Computed values

Q: What does r2SCAN+rVV10 give for monoclinic CuTiTeO5 (C2/m, no. 12)?
A: The cell volume per atom is 11.8 Å³/atom.